{"compound": "LaTiGe2(001)", "space_group": "No. 63", "system": "8.3 Å film", "method": "PBE", "remark": "doubtful: it includes the strain energy of another functional's geometry", "surface energy σ [J m-2]": 1.23}
{"compound": "W3Mo2(001)", "space_group": "No. 12", "system": "10.0 Å film", "method": "rev-vdW-DF2", "remark": "doubtful: it includes the strain energy of another functional's geometry", "surface energy σ [J m-2]": 3.66}
{"compound": "Ti2ZnSi", "space_group": "Pmmm", "method": "PBEsol", "lowest zone-center optical phonon frequency (negative if imaginary) [cm-1]": 138.2}
{"compound": "Bi4Sb4Se7STe4", "system": "two-dimensional crystal", "method": "r2SCAN", "remark": "doubtful: the cell and its end members may not have kept one structure", "mixing enthalpy ΔH_mix with respect to BiSbSe2Te and BiSbS2Te in the same 2D structure [meV atom⁻¹]": 0.675}
{"compound": "MgZnAl4O8", "space_group": "No. 216", "system": "neutral oxygen vacancy (next to 3 Al and 1 Zn), 28-atom cell, from the pure elements", "method": "PBE", "energy of formation [eV]": 5.59}
{"compound": "Al2PAs(11-20)", "space_group": "No. 160", "system": "7.9 Å film", "method": "PBE", "ionisation energy [eV]": 5.67}
{"compound": "MgAl2(10-11)", "space_group": "No. 164", "system": "5.1 Å film", "method": "BLYP", "workfunction [eV]": 3.14}
{"compound": "LaY5Nb2O14", "space_group": "No. 12", "method": "WC", "reciprocal of the direction-averaged inverse hole effective mass [m_e]": 1.950}
{"compound": "As4Se3S3", "system": "two-dimensional crystal", "method": "PBEsol", "remark": "doubtful: it includes the strain energy of another functional's geometry", "mixing enthalpy ΔH_mix with respect to As2S3 and As2Se3 in the same 2D structure [meV atom⁻¹]": 2.420}
{"compound": "AlBN2(11-20)", "space_group": "No. 156", "system": "8.6 Å film", "method": "WC", "ionisation energy [eV]": 5.19}
{"compound": "HfZrSe4(11-20)", "space_group": "No. 166", "system": "7.4 Å film", "method": "PBEsol", "mean nearest-neighbor separation [Å]": 2.623, "height difference between the highest and lowest nuclei in the film [Å]": 5.329, "minimum nearest-neighbour distance [Å]": 2.599}
{"compound": "SnPtS2Se2", "space_group": "No. 6", "method": "GLLB-SC", "computed band gap Eg [eV]": 0.47}
{"compound": "Sr2SnS4", "space_group": "No. 40", "system": "neutral sulfur vacancy (3-fold site), 28-atom cell", "method": "HSE06@PBE", "computed largest energy gap near the Fermi level [eV]": 2.912, "computed highest occupied to lowest unoccupied eigenvalue gap [eV]": 2.912}
{"compound": "Ba4Se3S5", "space_group": "P1", "method": "LDA", "remark": "doubtful", "average electronic part of the relative permittivity": 7.082, "isotropically averaged refractive index n(λ → ∞)": 2.661}
{"compound": "L12 PtAu3(111)", "space_group": "No. 221", "system": "4.7 Å film", "method": "PBE", "workfunction [eV]": 5.40}
{"compound": "InAlPAs(010)", "space_group": "No. 9", "system": "4.1 Å film", "method": "PBEsol", "mean nearest-neighbor separation [Å]": 2.391, "height difference between the highest and lowest nuclei in the film [Å]": 2.887, "minimum nearest-neighbour distance [Å]": 2.300}
{"compound": "Mg2PCl(11-20)", "space_group": "No. 187", "system": "4.5 Å film", "method": "PBE0@PBE", "computed minimum vertical band gap [eV]": 3.823}
{"compound": "HfTiGe2Si2", "space_group": "C2", "method": "MACE-MPA-0 (machine-learned potential)", "bulk elastic modulus [GPa]": 139}
{"compound": "BaHg(110)", "space_group": "No. 221", "system": "14.4 Å film", "method": "r2SCAN", "workfunction [eV]": 2.52}
{"compound": "SrZrNi4P4", "space_group": "No. 12", "method": "PBE+U", "D(E) averaged from about 0.4 eV below to about 0.4 eV above EF [states/eV per atom]": 0.299}
{"compound": "GaSb", "method": "PET-OMAD-S (machine-learned potential)", "V/N [Å³/atom]": 28.5}
{"compound": "CdHg3I8", "space_group": "No. 25", "method": "PBE+D3(BJ)", "V/N [Å³/atom]": 40.2}
{"compound": "HfZrGe2Si2N8", "space_group": "No. 6", "method": "PBE", "V/N [Å³/atom]": 13.4}
{"compound": "HfWO4(100)", "space_group": "No. 31", "system": "6.1 Å film", "method": "r2SCAN", "remark": "doubtful: it includes the strain energy of another functional's geometry", "surface energy σ [J m-2]": 1.06}